1. HfO2 (hafnium dioxide) (space group Pca2_1, no. 29), Sc_Hf–N_O center, charge +1, spin 1/2, on the O site with 3 Hf at a mean 2.10 Å, about C1 symmetry, nucleus: Sc with 6 O at 1.99 to 2.27 Å and 1 N at 2.08 Å, part of the defect, 2.08 Å from the atom with the most spin: HSE (remark: transition-metal guests' couplings missed their lab check; the electron may be partly the host's own) Fermi contact hyperfine coupling of ⁴⁵Sc -8.28 MHz, ⁴⁵Sc dipolar hyperfine coupling constant T (A_∥ = a_iso + 2T) 3.38 MHz